At the DD-PBE0 on HSE06 geometries level, B on C's site next to Ga on Si's site in 4H-SiC (P63mc) (4H polytype, charge -1, spin 1/2, on the hexagonal site of Si and the quasi-cubic site of C, about Cs symmetry, nucleus: C with 3 Si at 1.85 Å and 1 Ga at 1.98 Å, 3.31 Å from the atom with the most spin) shows a ¹³C isotropic hyperfine parameter a_iso of 6.25 MHz, a b(¹³C) (where A∥ = a + 2b) of 3.94 MHz and a spin density integrated over the atom's Voronoi cell of 0.035 electrons.
According to DD-PBE0 on HSE06 geometries, Al on a lattice site next to Be on a lattice site (AlC–BeC) in cubic diamond (C) (charge +1, spin 1, about C3v symmetry, nucleus: C with 3 C at 1.51 to 1.58 Å, 1 Be at 1.66 Å and 1 Al at 2.14 Å, 3.02 Å from the atom with the most spin, mean of 3 alike) has a ¹³C isotropic hyperfine parameter a_iso of 3.92 MHz, a b(¹³C) (where A∥ = a + 2b) of 2.41 MHz and a spin density integrated over the atom's Voronoi cell of 0.036 electrons.